DFT results

| formula | symmetry | method | volume [Å³/atom] |
|---|---|---|---|
| Be$_2$VN$_3$ | Pna2$_1$ | r²SCAN | 9 |
| AsBa3Br3 | Pmmm, No. 47 | r2SCAN+rVV10 | 41 |
| CrB-type ThRh | - | r²SCAN | 23 |
| KCdAs | P4/nmm | r²SCAN | 28 |
| Sr$_3$Nb$_6$Si$_4$O$_{26}$ | Pmn2$_1$ | r²SCAN | 14 |
| HfNiRh$_6$ | P4/mmm | r²SCAN | 14 |
| SrSn$_2$F$_6$ | Cmcm | r2SCAN+rVV10 | 17 |
| SrMg$_2$Pt$_3$ | P6/mmm | PBEsol | 19 |